First-principles data

gas-phase dissociation SiH(vinyl) → SiH + C2H3
functional: PBE0-D3(BJ)//ωB97X-D3(BJ)
remark: not checked against measurements
bond dissociation energy at 0 K: 3.52 eV

gas-phase dissociation PH2(OtBu) → PH2 + OtBu
functional: B2GP-PLYP-D3(BJ)//ωB97X-D3(BJ)
remark: not checked against measurements
bond dissociation energy at 0 K: 3.35 eV

gas-phase dissociation ZrCl3(OEt) → ZrCl3 + OEt
functional: ωB97M-V//ωB97X-D3(BJ)
remark: not checked against measurements; a structure keeps a stray imaginary mode
bond dissociation energy at 0 K: 4.94 eV

gas-phase dissociation In(acac) → In + acac, acac: acetylacetonato
functional: CCSD(T)//ωB97X-D3(BJ)
remark: not checked against measurements
bond dissociation energy at 0 K: 3.88 eV

the gas-phase dissociation TiCl4(SMe2) → TiCl3(SMe2) + Cl
functional: ωB97M-V//ωB97X-D3(BJ)
remark: not checked against measurements
bond dissociation energy at 0 K: 3.00 eV

the gas-phase dissociation RuOBr → RuO + Br
functional: r2SCAN-D4//ωB97X-D3(BJ)
remark: not checked against measurements; a ground state's spin is unsure
bond dissociation energy at 0 K: 3.22 eV

gas-phase bond fission of HOF yielding OH + F
functional: CCSD(T)//ωB97X-D3(BJ)
remark: not checked against measurements
bond dissociation energy at 0 K: 1.99 eV

unimolecular gas-phase decomposition of GeCl3(NH2) to GeCl3 + NH2
functional: PBE0-D3(BJ)//ωB97X-D3(BJ)
remark: not checked against measurements
bond dissociation energy at 0 K: 3.41 eV

the gas-phase dissociation 4-ClC6H4NH2 → C6H5ClN (SMILES [NH]c1ccc(Cl)cc1) + H, parent molecule: 4-chloroaniline
functional: B2GP-PLYP-D3(BJ)//ωB97X-D3(BJ)
remark: not checked against measurements; spin-contaminated
bond dissociation energy at 0 K: 3.98 eV

gas-phase dissociation PEt → P + C2H5
functional: r2SCAN-D4//ωB97X-D3(BJ)
remark: not checked against measurements
bond dissociation energy at 0 K: 2.52 eV

gas-phase dissociation ZnMe(NMe2) → ZnMe + NMe2
functional: CCSD(T)//ωB97X-D3(BJ)
remark: not checked against measurements
bond dissociation energy at 0 K: 3.19 eV

unimolecular gas-phase decomposition of Ga(SiH3)3 to Ga(SiH3)2 + SiH3
functional: ωB97M-V//ωB97X-D3(BJ)
remark: not checked against measurements
bond dissociation energy at 0 K: 2.83 eV